Calculations on LaNi2Pt3 (space group P6/mmm) with r2SCAN meta-GGA yield a lightness in the CIE L*a*b* color space of 82, an a* (CIELAB colour) of 4, a b* coordinate in CIELAB colour space of 2 and a CIELAB chroma of 5.
With r2SCAN meta-GGA, we obtain for Ca5In4Mg4 (space group I4/m, No. 87) a μ_0M of 0.008 T and a spin polarization ratio at the Fermi level of 16 %.
Calculations on Br8Cs6Zn (space group R-3, No. 148) with r2SCAN+rVV10 yield an electron effective mass m_n* (density of states) of 0.62 m₀, an effective DOS N_c (T = 300 K) of 1.2e+19 per cm³, an energy offset of the second conduction band from the first of 1.18 eV, an effective mass (holes) of 13 m₀, a density of states effective mass of holes of 16 m₀ and an effective density of states at the valence band edge at 300 K of 1.6e+21 per cm³.
Calculations on Cl6CsK3Tl2 (space group C2/m, No. 12) with r2SCAN+rVV10 yield a mean atomic volume of 33 Å3/atom.